Calculated properties

r²SCAN predicts that Na4CuO3 (No. 9) has an energy above hull (E_hull) of 37 meV per atom, a cohesive energy (E_coh) of 3.34 eV per atom and a ρ of 2.94 g cm⁻³.
r²SCAN gives calcium metaniobate (No. 55) a second-order elastic constant C44 of 53.3 GPa, a second-order elastic constant C55 of 60.7 GPa and a second-order elastic constant C66 of 79.1 GPa.
r²SCAN predicts that MgZr2Rh (No. 99) has an EFG tensor eigenvalue Vzz for Mg of -0.21 ×10²¹ V/m², a magnesium electric field gradient (EFG) asymmetry parameter of 0.00, a magnitude of CQ(Mg) of 1.03 MHz, a highest pure quadrupole resonance frequency of magnesium of 0.310 MHz, an EFG tensor eigenvalue Vzz for Rh of -3.74 ×10²¹ V/m² and a rhodium electric field gradient (EFG) asymmetry parameter of 0.00.
r2SCAN with spin–orbit coupling gives Fe3NiSi (No. 198) an orbital moment μL of Fe for spins parallel to the a axis of 0.046 μB and an orbital moment μL of Ni for spins parallel to the a axis of 0.026 μB.